DFT results

Fe at the Rh position in Ca2RhNiGe2 (P-4m2) (1 in every 4 substituted) was studied in HSE, where its mean density of states in a window of roughly ±0.4 eV centred on EF equals 0.401 states/eV per atom, its electron spin polarization in an energy window around EF equals 9.64 %, its total spin magnetic moment of the cell equals 5.784 μ_B and its maximum spin magnetic moment on a single atom equals 2.904 μ_B.
Within r²SCAN, YPd7Si2 (I4/mmm) is found to have a mean density of states in a window of roughly ±0.4 eV centred on EF of 0.290 states/eV per atom.
N at the O position (6-fold site) in Ca6TaO8 (I4/mmm) (1 in every 16 substituted) was studied in r²SCAN, where its mean density of states in a window of roughly ±0.4 eV centred on EF equals 0.269 states/eV per atom.
A neutral Rh self-interstitial in Sr3Rh2Cu (R-3c) (cell size N_atoms = 24) was studied in r2SCAN+SOC, where its mean density of states in a window of roughly ±0.4 eV centred on EF equals 0.693 states/eV per atom.
Within GGA-PBEsol, Mn at the Fe position in La2FeIn8 (P4/mmm) (1 in every 4 substituted) (remark: not the ground state) is found to have a mean density of states in a window of roughly ±0.4 eV centred on EF of 0.613 states/eV per atom, an electron spin polarization in an energy window around EF of -29.32 %, a total spin magnetic moment of the cell of 6.628 μ_B and a maximum spin magnetic moment on a single atom of 3.140 μ_B.
Within HSE, a neutral Hf vacancy in Hf2Cr3Ir (P63/mmc) (cell size N_atoms = 36) is found to have a mean density of states in a window of roughly ±0.4 eV centred on EF of 0.659 states/eV per atom.
Within GGA-PBEsol, Ti9ZnIn2 (P4/mmm) is found to have a mean density of states in a window of roughly ±0.4 eV centred on EF of 1.243 states/eV per atom.
Within r²SCAN, SrPdSi (P213) is found to have a mean density of states in a window of roughly ±0.4 eV centred on EF of 0.286 states/eV per atom.
half-Heusler MgNiSb (F-43m) was studied in r²SCAN, where its mean density of states in a window of roughly ±0.4 eV centred on EF equals 0.466 states/eV per atom.
A neutral B interstitial in ScZrCu10 (Pmmm) (24-atom cell) was studied in r²SCAN, where its mean density of states in a window of roughly ±0.4 eV centred on EF equals 0.523 states/eV per atom.
Within HSE, Hf3Ti4N7 (R3m) is found to have a mean density of states in a window of roughly ±0.4 eV centred on EF of 0.312 states/eV per atom.
Ge at the C position (site 1 of 2) in ZrTa4C3 (P63/mmc) (doped with 5.56% germanium) was studied in HSE, where its mean density of states in a window of roughly ±0.4 eV centred on EF equals 0.350 states/eV per atom.